Calculated properties

We ran PBE0-D3(BJ)/SMD//B3LYP-D4 with 12 explicit outer waters on the aqueous equilibrium [WO2F(OH)2(H2O)]⁻ ⇌ [WO3F(OH)]²⁻ + H2O + H⁺ (remark: the same calculation in ωB97M-V/SMD missed its lab check; the method's mean absolute error on like measurements is 2.2 log units) and found that its pKa at 25 °C is 7.4.

When a Zn dopant on a Si site in α-quartz SiO₂ (most favourable atomic arrangement for each defect charge) is calculated with r²SCAN (remark: the supercell may bias an open shell's anisotropy; not checked against measurements), the slope of the formation energy with tensile biaxial strain in the (001) plane (charge -1, Fermi level at the valence band top) is -56 meV/%, the slope of the formation energy with tensile strain under uniaxial stress along [100] (charge -1, Fermi level at the valence band top, minimum over orientations) is -32 meV/% and the slope of the formation energy with tensile strain under uniaxial stress along [100] (charge -1, Fermi level at the valence band top, maximum over orientations) is -5 meV/%.

We ran HSE on a H interstitial defect neighboring a Ti dopant on a Hf site in monoclinic HfO₂ (charge 0, spin 1/2, about C1 symmetry, nucleus: O with 1 Ti at 2.09 Å and 3 Hf at 2.12 to 2.22 Å, 2.09 Å from the atom with the most spin) and found that its principal ¹⁷O hyperfine value (smallest in size) is 4.38 MHz, its principal ¹⁷O hyperfine value (middle in size) is 5.51 MHz, its principal ¹⁷O hyperfine value (largest in size) is -5.58 MHz and its core-polarization part of the isotropic ¹⁷O hyperfine coupling is 1.25 MHz.

When F at the (10-12)[1-210] symmetric tilt grain boundary in hcp Ru (replacing Ru, 1.46 solute atoms per nm²) is calculated with LAK + Landauer transport (remark: the same calculation in r2SCAN missed its lab check on pure metals' clean boundaries), the specific resistance added to the clean boundary's is 0.063 fΩ m², the specific resistance is 0.613 fΩ m², the mean electron reflection probability is 51.7 % and the Landauer conductance per area is 0.8439 ×10¹⁵ S/m².